Co2Ga3 (P-3m1), Hg substituting for Ga (11-fold site), 5.56% Hg; PBEsol; electronic density of states near the Fermi level (within about 0.4 eV) 0.800 states/eV per atom